First-principles data

Task: estimate the LAK on r2SCAN geometries result for a Ga atom (bonded to 6 O; 3.01 Å from the defect) at an O vacancy holding one H (charge -1; as H on metal; the missing O was bonded to 3 Ga; nearest metals Ga at 1.9 Å, Ga at 2.0 Å, Ga at 2.2 Å, Ga at 3.0 Å and Ga at 3.2 Å) in amorphous Ga2O3 (remark: such values missed their lab check; a learned potential made the glass; metals trap two of the electrons).
Answer: ⁷¹Ga quadrupolar coupling constant C_Q 14.2 MHz

Task: estimate the HSE06 on r2SCAN geometries result for a Ga atom (bonded to 4 O; 3.58 Å from the defect) at interstitial H (charge -1; as a hydroxyl; nearest metals Ga at 2.3 Å, Zn at 2.4 Å, Zn at 2.6 Å, Zn at 2.7 Å and Zn at 3.0 Å) in amorphous Ga-Zn-O with Ga:Zn = 1:2 (remark: such values missed their lab check; a learned potential made the glass; metals trap two of the electrons, and in HSE06 such forms are almost never as stable as charge +1; includes a lasting rearrangement of the glass).
Answer: ⁷¹Ga quadrupolar coupling constant C_Q -24.8 MHz

Q: What does DFT-r2SCAN give for a Ga atom (bonded to 5 O at 1.82 to 2.16 Å) in amorphous In-Ga-O with In:Ga = 1:2 (quenched structure 8, no defects) (remark: such values missed their lab check; a learned potential made the glass)?
A: The ⁷¹Ga quadrupolar coupling constant C_Q is -27.0 MHz and the EFG tensor asymmetry is 0.73.

Task: estimate the DFT-r2SCAN result for a Ga atom (bonded to 4 O at 1.81 to 1.90 Å) in amorphous Ga-Zn-O with Ga:Zn = 1:1 (quenched structure 6, no defects) (remark: such values missed their lab check; a learned potential made the glass).
Answer: ⁷¹Ga quadrupolar coupling constant C_Q -14.8 MHz and EFG tensor asymmetry 0.57

Q: What does HSE06 on r2SCAN geometries give for a Ga atom (bonded to 5 O at 1.84 to 2.11 Å) in amorphous 2:3:1 indium-gallium-zinc oxide (quenched structure 5, no defects) (remark: such values missed their lab check; a learned potential made the glass; the sign means little, as η is near 1)?
A: The ⁷¹Ga quadrupolar coupling constant C_Q is 6.3 MHz.

Task: estimate the DFT-r2SCAN result for a Ga atom (bonded to 4 O; to 5 O without the defect; 2.38 Å from the defect) at an O vacancy (charge +2; the missing O was bonded to 4 Ga; nearest metals Ga at 2.0 Å, Ga at 2.1 Å, Ga at 2.3 Å, Ga at 2.4 Å and Ga at 3.6 Å) in amorphous Ga-Zn oxide (Ga:Zn = 5:1) (remark: such values missed their lab check; a learned potential made the glass).
Answer: ⁷¹Ga quadrupolar coupling constant C_Q 25.2 MHz and EFG tensor asymmetry 0.42

Q: What does DFT-r2SCAN give for a Ga atom (bonded to 4 O at 1.86 to 1.90 Å) in amorphous In-Ga-O with In:Ga = 1:5 (quenched structure 7, no defects) (remark: such values missed their lab check; a learned potential made the glass)?
A: The ⁷¹Ga quadrupolar coupling constant C_Q is 18.2 MHz and the EFG tensor asymmetry is 0.34.

Task: estimate the HSE06 on r2SCAN geometries result for a Ga atom (bonded to 4 O; 2.99 Å from the defect) at interstitial H (charge -1; as H on metal; nearest metals Ga at 1.7 Å, In at 1.9 Å, Ga at 2.9 Å, Ga at 3.0 Å and In at 3.5 Å) in amorphous In-Ga-O with In:Ga = 1:1 (remark: such values missed their lab check; a learned potential made the glass; usually not the lowest form at this charge).
Answer: ⁷¹Ga quadrupolar coupling constant C_Q 25.0 MHz

Q: What does LAK on r2SCAN geometries give for a Ga atom (bonded to 4 O; 3.26 Å from the defect) at interstitial H (charge +1; as a hydroxyl; nearest metals Ga at 2.5 Å, Zn at 2.6 Å, Ga at 3.2 Å, Zn at 3.3 Å and Ga at 3.3 Å) in amorphous Ga-Zn-O with Ga:Zn = 2:1 (remark: such values missed their lab check; a learned potential made the glass; includes a lasting rearrangement of the glass)?
A: The ⁷¹Ga quadrupolar coupling constant C_Q is -15.6 MHz.

Q: What does HSE06 on r2SCAN geometries give for a Ga atom (bonded to 4 O; 3.49 Å from the defect) at interstitial H (charge -1; as H on metal; nearest metals Ga at 1.6 Å, Ga at 2.9 Å, In at 3.0 Å, Zn at 3.5 Å and Ga at 3.5 Å) in amorphous In-Ga-Zn oxide (In:Ga:Zn = 3:2:1) (remark: such values missed their lab check; a learned potential made the glass; usually not the lowest form at this charge)?
A: The ⁷¹Ga quadrupolar coupling constant C_Q is 18.7 MHz.

Q: What does DFT-r2SCAN give for a Ga atom (bonded to 4 O; 3.76 Å from the defect) at an O vacancy holding one H (charge -1; as H on metal; the missing O was bonded to 2 In and 1 Ga; nearest metals In at 1.9 Å, Ga at 1.9 Å, In at 2.4 Å, Zn at 2.6 Å and Zn at 3.3 Å) in amorphous 2:1:3 indium-gallium-zinc oxide (remark: such values missed their lab check; a learned potential made the glass; it may ionize in a larger cell; metals trap two of the electrons, and in HSE06 such forms are almost never as stable as charge +1)?
A: The ⁷¹Ga quadrupolar coupling constant C_Q is 18.1 MHz and the EFG tensor asymmetry is 0.36.

Q: What does LAK on r2SCAN geometries give for a Ga atom (bonded to 4 O; 3.26 Å from the defect) at interstitial H (charge +1; as a hydroxyl; nearest metals Zn at 2.4 Å, Ga at 2.6 Å, In at 2.7 Å, Ga at 2.9 Å and Ga at 3.3 Å) in amorphous 1:4:1 indium-gallium-zinc oxide (remark: such values missed their lab check; a learned potential made the glass)?
A: The ⁷¹Ga quadrupolar coupling constant C_Q is -12.7 MHz.